Computed values

formula & system & method & remark & log10 of the uptake rate ratio, surface-oxidized Cu versus SiO$_2$, 150 °C \\
\hline
(100)-oriented Cu$_2$O carrying 5.6 OH/nm² in bridge sites (simulating copper's native oxide) relative to an amorphous SiO$_2$ substrate carrying 4.1 OH/nm² & initial uptake of tricarbonyl(trimethylenemethane)ruthenium after the inhibitor ethanol (100 Pa; a full layer wherever it stays), under 10 Pa of precursor & transition-state theory on optB88-vdW//r²SCAN+rVV10 (no better than guessing on published processes) & r2SCAN+rVV10 missed its lab check on sticking probabilities; first steps on ideal surfaces, not a film's selectivity; one patch of a glass that a learned potential made; the reference surface relaxed to a lower form; the slab has a lower form; this approach missed its lab check on selectivity; uptake on oxidised Cu may be too low & -43.4 \\